Simulation summary

Within r2SCAN, NiAs-type CrTe (P63/mmc, No. 194) is found to have a lattice constant a of 4.127 Å, a lattice constant c of 6.438 Å, a density of 6.281 g/cm³, a mean distance to the nearest neighbour of 2.875 Å, a shortest distance from Te to its first shell of neighbours of 2.875 Å and a longest distance from Te to its first shell of neighbours of 2.875 Å. As measured, CrTe (P63/mmc) has a = 3.99, c = 6.22 Å (NiAs type).
IrCo2 (C2/c, No. 15) (biaxially strained by -0.75% in the (001) plane) was studied in PBE, where its lattice constant a equals 7.706 Å, its lattice constant b equals 4.480 Å, its lattice constant c equals 4.919 Å, its density equals 14.23 g/cm³, its mean distance to the nearest neighbour equals 2.552 Å and its shortest distance from Co to its first shell of neighbours equals 2.551 Å.